According to r2SCAN, Co4Ni (Immm, #71) has a density of states within about 0.4 eV of the Fermi energy of 0.887 states/eV per atom, a spin polarization near E_F of -71.22 % and a maximum local spin moment of 1.886 μB.